Simulation summary

With B2GP-PLYP-D3(BJ)//ωB97X-D3(BJ), we obtain for the gas-phase dissociative electron attachment e⁻ + NiH(dmamp) → NiH⁻ + dmamp (dmamp: 1-dimethylamino-2-methyl-2-propoxo) (remark: not checked against measurements; a ground state's spin is unsure) a thermodynamic threshold energy at 0 K of 3.85 eV.